First-principles data

wurtzite ZnO (space group P63mc), In on Zn's site next to a vacancy of Zn, charge +1, spin 1, about Cs symmetry, nucleus: Zn with 4 O at 1.94 to 2.00 Å, 2.0 Å from the atom with the most spin, mean of 2 alike, the lower in isotropic coupling's size of 2 such
functional: PBEsol on HSE06 geometries
remark: the isotropic part lacks core polarization
isotropic part of the zinc-67 hyperfine coupling: -7.91 MHz
axial component (A∥ − A_iso)/2 of the ⁶⁷Zn hyperfine tensor: -0.97 MHz

IGZO (space group #10), oxygen-hydrogen pair (Oᵢ–Hᵢ), Ga and Zn ordered in rows, charge 0, spin 1/2, about C1 symmetry, nucleus: Zn with 5 O at 1.96 to 2.05 Å, 2.05 Å from the atom with the most spin
functional: r2SCAN on HSE06 geometries
remark: this charge is never the stable one; the isotropic part lacks core polarization
isotropic part of the zinc-67 hyperfine coupling: -18.8 MHz
axial component (A∥ − A_iso)/2 of the ⁶⁷Zn hyperfine tensor: 1.29 MHz